DFT results

formula	symmetry	system	theory	avg. distance from Si to its 4 NNs [Å]
ordered Si0.5Ge0.5	Pmma, #51	m/n superlattice, m = 4, n = 4	r²SCAN	2.381